1. FeRu3 (Pmm2, no. 25), Ru-99 Moessbauer spectrometry: DFT (r2SCAN) average isomer shift relative to Ru metal 0.05 mm/s
2. La3Nb2P2N4 (I4/mmm): DFT (r2SCAN) hyperbolic bandwidth 0.42 eV, interband ε2 averaged over 800–2500 nm 3.5
3. Rb5NpF9 (Cmc21, no. 36): r²SCAN+U average Bader charge of Rb 0.90 e, average Bader charge of Np 2.82 e, average Bader charge of F -0.81 e
4. KPtPaTe3 (Cmcm, no. 63): r²SCAN+rVV10 magnetic moment per atom 0.0 Bohr magnetons per atom
5. Y4Rh3In (P4/mmm, no. 123): DFT (r2SCAN) wavelength of the reflectance dip 530 nm, R at the reflectance dip 36 %
6. Cu2ZnGa (Pmmn, no. 59): DFT (r2SCAN) (remark: metallic, and in good metals electrons carry most of the heat) ratio of bulk modulus to shear modulus 2.31, longitudinal sound velocity vL 4.90 km/s, shear wave velocity 2.56 km/s, average sound speed v_avg 2.87 km/s, characteristic Debye temperature Θ 365 K, κL,min 1.0 W m⁻¹ K⁻¹
7. RaZnH4 (Pnma, no. 62): r²SCAN shifted to the HSE06 gap a-axis refractive index at 589 nm 2.02, refractive index n along [010] at λ = 589 nm 2.01, refractive index along the c axis at 589 nm 2.00
8. Bi(SeO3)Cl (Pnma): r²SCAN shifted to the HSE06 gap static index of refraction (electronic only) 2.05, electronic part of the relative permittivity (εel) 4.19, n at 589 nm 2.11, optical anisotropy Δn in the long-wavelength limit 0.100, optical anisotropy Δn (589 nm) 0.114, Abbe coefficient 25